First-principles data

compound  case  method  remark  result
the transition state of the gas-phase ligand exchange MoO2(acac)2 + Al(CH3)3 → MoO2(acac)(CH3) + Al(acac)(CH3)2  singlet path; acac: acetylacetonate  ωB97X-D3(BJ)  -  imag. freq. (abs. value) 46 1/cm; overall charge on the first reactant's atoms by Hirshfeld (stockholder) partitioning 0.31 e
non-polar Pbcn phase of Hf0.5Zr0.5O2 with 6.25% of the cations replaced by Ba and 12.5% by Ta  stress-free, one quasi-random Hf13Zr13Ta4Ba2O64 cell  DFT-r2SCAN  not checked against measurements  ΔE vs. Pca2_1 -24.4 meV per formula unit